Simulation summary

DFT-PBEsol predicts that the (10-11) surface of Pt2CuIn4 (R-3m) (3.7 Å film) has a γ_surf of 0.84 J/m2.

vdW-DF-C09 predicts that the hafnium zirconium tantalum sulfide Hf3ZrTaS10 (#156) has a DOS near EF (about ±0.4 eV) of 0.190 states/eV per atom.

HSE12 predicts that the (110) surface of Co2P2O7 (C2/m) (10.0 Å film) has an E_vac − E_CBM of 2.71 eV.

HSE12s gives a Sn-for-Sb substitution (site 2 of 3) in lanthanum gold antimonide La2AuSb4 (#115) (25% Sn-doped) a DOS near EF (about ±0.4 eV) of 0.432 states/eV per atom.

DFT-PBEsol predicts that D022 MoNi3 has a DOS near EF (about ±0.4 eV) of 0.784 states/eV per atom.

DFT-HSE06 predicts that Be2Zn3S3Se2 (R3m) has a computed width of the largest electronic gap close to EF of 3.204 eV and a computed HOMO-LUMO energy gap ΔEHL of 3.204 eV.

HLE17 gives a Cl-for-O substitution (site 1 of 5) in scandium aluminum titanium oxide ScAlTiO5 (#36) (sublattice concentration 1/30) a total spin moment per cell of 1 Bohr magnetons and a maximum atom-resolved spin moment of 0.877 Bohr magnetons.

DFT-PBEsol predicts that an As-for-P substitution in yttrium platinum phosphide YPt3P (#6) (sublattice concentration 1/6) has a DOS near EF (about ±0.4 eV) of 0.469 states/eV per atom.